compound & symmetry & system & method & remark & substitution energy E_sub [eV] \\
\hline
RhNi₅Cu₆ & P2/m & Al_Ni (next to 8 Cu and 4 Ni), sublattice concentration 1/10 & DFT (LDA) & doubtful: it includes the strain energy of another functional's geometry & -1.90 \\
TiNb₂ & I4/mmm & Ta_Ti, sublattice concentration 1/9 & DFT-PBEsol & - & -0.11 \\
Y₂Ir₃GaSi₄ & P4̄m2 & Al_Ga, sublattice concentration 1/4 & DFT-r2SCAN & - & -0.58 \\
Hf₂PbC MAX phase & - & Si_C, sublattice concentration 1/8 & SevenNet-l3i5 (machine-learned potential) & - & 1.73 \\
Mg2Zn5Te7 & Imm2 & Cu substituting for Zn (site 2 of 3), 1 in 10 & DFT-PBEsol & - & 1.21 \\
Ag6GaAl & P4/mmm & Mg substituting for Ag (next to 8 Ag and 4 Ga), 1 in 24 & MACE-MPA-0 (machine-learned potential) & - & -0.54 \\
Mg₂LaAg & F4̄3m & Sr_La, sublattice concentration 1/8 & DFT (LDA) & doubtful: it includes the strain energy of another functional's geometry & 0.64 \\
Cs2TaBrI5 & I4mm & Te substituting for Br, 1 in 4 & DFT-r2SCAN & - & 0.98 \\
Ti₂AgAl₃ & R3̄m & Si_Al, sublattice concentration 1/12 & DFT-PBEsol & - & -0.23 \\
AgInSe₂ & R3̄m & Bi_Se, sublattice concentration 1/26 & DFT (LDA) & doubtful: it includes the strain energy of another functional's geometry & 1.30 \\
SrMg₄Pd₂ & P4₂/mnm & Ni_Pd, sublattice concentration 1/8 & MACE-MPA-0 (machine-learned potential) & - & 1.38 \\
Mg₃N₂ & Ia3̄ & Pt_Mg, sublattice concentration 1/24 & PET-OMAD-S+D3(BJ) (machine-learned potential) & - & 3.89 \\
Ca5Ga2N4 & P21/c & Sc substituting for Ca (site 3 of 3), 1 in 20 & vdW-DF2 & doubtful: it includes the strain energy of another functional's geometry & -0.86 \\
KNaCuAs & P2₁/m & Ag_Cu, sublattice concentration 1/8 & r2SCAN+SOC & doubtful: it includes the strain energy of another functional's geometry & -0.03 \\
AlN & - & Na_Al, sublattice concentration 1/24 & PET-OMat-S+D3(BJ) (machine-learned potential) & - & 7.05 \\
Ba2Au4Sn3Sb & C222 & Ca substituting for Ba, 1 in 6 & SG4 & doubtful: it includes the strain energy of another functional's geometry & 0.74 \\
In₂AlP₃ & C222₁ & Hg_In (site 1 of 2), sublattice concentration 1/8 & DFT-PBEsol & - & 1.40 \\
ordered Mg₀.₅Cd₀.₂₅Zn₀.₂₅Te & Amm2 & In_Cd, sublattice concentration 1/4 & DFT-r2SCAN & - & 1.13 \\
SnGe₈Si₃ & P3m1 & P_Ge (site 1 of 8), sublattice concentration 1/32 & OFR2 & doubtful: it includes the strain energy of another functional's geometry & 0.41 \\
Ni₆CuAl₅ & C2/m & Fe_Ni (next to 7 Al, 1 Cu and 6 Ni), sublattice concentration 1/12 & DFT-r2SCAN & - & 1.18 \\
Sn₃Ge₄Si₅ & Cm & In_Sn (next to 2 Ge, 1 Si and 1 Sn), sublattice concentration 1/6 & DFT-PBEsol & doubtful: it relaxed to a cell whose proportions differ from the given one's by over 8% & 0.19 \\
MoCu3Se4 & P-43m & S substituting for Se, 1 in 16 & DFT (LDA) & doubtful: it includes the strain energy of another functional's geometry & -0.48 \\
La₃Au₂Ag₃ & P31m & Li_Au, sublattice concentration 1/6 & r2SCAN+SOC & doubtful: it includes the strain energy of another functional's geometry & 1.96 \\
Ag₅Cu & P3̄m1 & Mn_Cu, sublattice concentration 1/4 & rev-vdW-DF2 & doubtful: it includes the strain energy of another functional's geometry & 0.48 \\
Zr₂S₃ & P3̄1c & Ti_Zr (site 2 of 3), sublattice concentration 1/16 & DFT-r2SCAN & - & 0.42 \\
PdP₃ & Im3̄ & As_P, sublattice concentration 1/24 & DFT-HSE06 & doubtful: it includes the strain energy of another functional's geometry & 0.23 \\
MgLa2YO & P4/mmm & S substituting for O, 1 in 6 & DFT-PBEsol & - & 2.48 \\
hexagonal Ga₂S₃ & P6₁ & Li_Ga (site 1 of 2), sublattice concentration 1/12 & DFT-HSE06 & doubtful: it includes the strain energy of another functional's geometry & 0.35 \\
Ba₃VO₅ & I4/mcm & La_Ba (10-fold site), sublattice concentration 1/12 & r2SCAN+D3(BJ) & - & 0.33 \\
Mg₃Ga₂Si₃N₈ & P4̄ & Sn_Ga (site 1 of 2), sublattice concentration 1/4 & DFT-PBEsol & - & 2.93 \\
In2TiF6 & C2/m & O substituting for F (site 1 of 2), 1 in 18 & DFT-r2SCAN & doubtful: it includes the strain energy of another functional's geometry & 1.28 \\
tetragonal perovskite CsSrCl₃ & - & I_Cl (2-fold site), sublattice concentration 1/18 & DFT (LDA) & doubtful: it includes the strain energy of another functional's geometry & 0.97 \\